Simulation summary

1. heavily doped GaAs (F-43m) with 3.12% substitution of As by Sn ([Sn] = 6.9×10²⁰ cm⁻³), non-SOC calculation, ordered array of neutral impurities, host at its undoped r2SCAN lattice constants: TASK on r2SCAN geometries (remark: not checked against measurements) conduction valley offset ΔEL from the band edge (undoped host) 0.337 eV, shift of the L-point conduction band valley relative to EC after doping 0.007 eV